Calculated properties

Q: What does DFT-r2SCAN give for BaIr2O6 (space group R3)?
A: The magnetization M is 0.00 μB/atom.

Task: estimate the DFT-r2SCAN result for AlAg6F12 (space group R-3).
Answer: magnetization M 0.16 μB/atom

Task: estimate the r²SCAN+U result for FeBa3O5 (space group Pnma).
Answer: magnetization M 0.00 μB/atom

Task: estimate the r²SCAN+U result for NiCaF4 (space group C2/c).
Answer: magnetization M 0.00 μB/atom

Task: estimate the DFT-r2SCAN result for OsNa5O6 (space group C2/m).
Answer: magnetization M 0.00 μB/atom

Q: What does r²SCAN+U give for tetragonal Ruddlesden–Popper Ni3La4O10?
A: The magnetization M is 0.24 μB/atom.

Task: estimate the r²SCAN+U result for MnCs3O3 (space group P-1).
Answer: magnetization M 0.00 μB/atom

Q: What does DFT-r2SCAN give for Sc7BCl12 (space group R3)?
A: The magnetization M is 0.00 μB/atom.

Task: estimate the DFT-r2SCAN result for Ba2Ti2Fe2As4O (space group I4/mmm).
Answer: magnetization M 0.11 μB/atom

Task: estimate the DFT-r2SCAN result for blossite (V2Cu2O7).
Answer: magnetization M 0.00 μB/atom

Task: estimate the DFT-r2SCAN result for Ba7NbB6O18 (space group R-3).
Answer: magnetization M 0.03 μB/atom

Q: What does DFT-r2SCAN give for TaLi8O6 (space group P-1)?
A: The magnetization M is 0.00 μB/atom.

Task: estimate the r²SCAN+U result for BaMn2F6 (space group P-31m).
Answer: magnetization M 1.11 μB/atom

Task: estimate the r²SCAN+U result for HfMnF6 (space group R-3).
Answer: magnetization M 0.00 μB/atom

Q: What does r²SCAN+U give for TiMnSr2O6 (space group Fm-3m)?
A: The magnetization M is 0.00 μB/atom.

Q: What does r²SCAN+U give for Ce2SeF4 (space group R-3m)?
A: The magnetization M is 0.00 μB/atom.